Formula & Space group & Case & Method & Remark & Result \\
\hline
ScVIr6 & P4/mmm & +2.25% shear strain between [100] and [001] & TPSS & - & density of states within about 0.2 eV of the Fermi level 0.761 states/eV per atom \\
rhombohedral tantalum(IV) sulfide & #166 & -3% [11-20] uniaxial strain, lateral dimensions fixed & HSE06+D3(BJ) & - & density of states within about 0.2 eV of the Fermi level 0.371 states/eV per atom; mean Fermi velocity 6.873 10⁵ m/s \\
rhombohedral Nb3Mo3GaGe & #146 & with the lattice vectors of Nb3Mo3SnGe & HISS & - & density of states within about 0.2 eV of the Fermi level 0.261 states/eV per atom \\
tetragonal TaRh & #123 & - & WC & - & density of states within about 0.2 eV of the Fermi level 0.732 states/eV per atom; mean Fermi velocity 6.418 10⁵ m/s \\
tetragonal La2Ir3GaSi4 & #115 & under 1.5 GPa pressure & HSE06 & - & density of states within about 0.2 eV of the Fermi level 0.399 states/eV per atom \\
YVOSe2 & C2/m & no spin & PBEsol & - & density of states within about 0.2 eV of the Fermi level 1.292 states/eV per atom; energy relative to the ferromagnetic start 396.7 meV per V atom \\
rhombohedral Nb2GeSe2 & #166 & -3.6% [1-100] uniaxial strain, lateral dimensions fixed & rev-vdW-DF2 & - & density of states within about 0.2 eV of the Fermi level 0.708 states/eV per atom; energy relative to the unstrained cell 11.26 meV/atom; uniaxial stress, positive in tension -4.387 GPa \\
tetragonal V3Ta5 & #123 & - & BLYP & - & density of states within about 0.2 eV of the Fermi level 1.613 states/eV per atom \\
tetragonal CaAuZn2Ga & #107 & with the lattice vectors of SrAuZn2Ga & rSCAN & - & density of states within about 0.2 eV of the Fermi level 0.447 states/eV per atom \\
rhombohedral Y3Si & #166 & - & PBEsol & - & density of states within about 0.2 eV of the Fermi level 1.454 states/eV per atom; mean Fermi velocity 2.510 10⁵ m/s \\
cubic Pt7Pb & #225 & - & SCAN & - & density of states within about 0.2 eV of the Fermi level 1.043 states/eV per atom \\
orthorhombic La4Au3Ge & #25 & - & r2SCAN+SOC & - & density of states within about 0.2 eV of the Fermi level 0.832 states/eV per atom \\
hexagonal Zr3Ir2PdAl3 & #189 & - & WC & - & density of states within about 0.2 eV of the Fermi level 0.427 states/eV per atom \\
monoclinic Cu2ZnSi2 & #12 & - & r2SCAN & - & density of states within about 0.2 eV of the Fermi level 0.281 states/eV per atom \\
orthorhombic CaFeSi2 & #63 & under 5 GPa pressure & PBEsol & - & density of states within about 0.2 eV of the Fermi level 0.738 states/eV per atom; largest spin moment on one atom 0.413 μB \\
TaMo2 & Fd-3m & - & PBEsol & - & density of states within about 0.2 eV of the Fermi level 1.077 states/eV per atom; shear modulus (Hill average) 56.78 GPa; Young's modulus (Hill average) 158.4 GPa; elastic constant C11 305.2 GPa; elastic constant C12 222.6 GPa; elastic constant C44 70.27 GPa \\
rhombohedral ferric selenide & #148 & - & PBEsol & doubtful & density of states within about 0.2 eV of the Fermi level 1.122 states/eV per atom; spin polarisation near the Fermi level -25.47 % \\
orthorhombic Rb2PdPtO4 & #38 & (100) in-plane biaxial strain of +1.2% & LDA & - & density of states within about 0.2 eV of the Fermi level 0.738 states/eV per atom; energy relative to the unstrained cell 1.209 meV/atom; mean in-plane stress, positive in tension 0.853 GPa \\
delta-Al3Ni2 & P-3m1 & +2.25% shear strain between [1-100] and [0001] & AM05 & - & density of states within about 0.2 eV of the Fermi level 0.261 states/eV per atom; energy relative to the unstrained cell 1.969 meV/atom; shear stress 2.135 GPa \\
orthorhombic TiNb2 & #63 & (100) in-plane biaxial strain of +2% & PBEsol & - & density of states within about 0.2 eV of the Fermi level 1.629 states/eV per atom; energy relative to the unstrained cell 7.758 meV/atom; mean in-plane stress, positive in tension 3.353 GPa \\
tetragonal LaFe2C2 & #139 & - & AM05+U & - & density of states within about 0.2 eV of the Fermi level 0.677 states/eV per atom \\
cubic TiFe4Zn & #216 & +1.6% (110) biaxial strain, out-of-plane dimension fixed & r2SCAN & doubtful & density of states within about 0.2 eV of the Fermi level 0.830 states/eV per atom; spin polarisation near the Fermi level -43.99 %; largest spin moment on one atom 2.198 μB \\
hexagonal Y6CoBiSb & #174 & (10-10) in-plane biaxial strain of +3% & r2SCAN & doubtful: the average over energy may be far from the value at the Fermi level itself, and can even change the other way & density of states within about 0.2 eV of the Fermi level 1.205 states/eV per atom \\
tetragonal VMn2 & #139 & - & LDA+SOC & - & density of states within about 0.2 eV of the Fermi level 1.222 states/eV per atom \\